intermetallic Ti4W5 in No. 164
functional: GGA-PBEsol
mean density of states in a window of roughly ±0.2 eV centred on EF: 1.326 states/eV per atom

intermetallic MoNi3 in No. 59, -1.2% biaxial strain in the (010) plane
functional: SOGGA11
mean density of states in a window of roughly ±0.2 eV centred on EF: 0.890 states/eV per atom

intermetallic NiAgCu2 in No. 10, +1% biaxial strain in the (100) plane
functional: r²SCAN
mean density of states in a window of roughly ±0.2 eV centred on EF: 0.477 states/eV per atom
average vF: 5.367 10⁵ m/s
E_strain: 1.973 meV atom⁻¹
direction-averaged in-plane stress σip (positive for tension): 2.610 GPa

intermetallic MnNi6Ga in No. 123
functional: LDA
mean density of states in a window of roughly ±0.2 eV centred on EF: 1.255 states/eV per atom
electron spin polarization in an energy window around EF: 9.51 %
highest spin magnetic moment among all atomic sites: 2.694 μB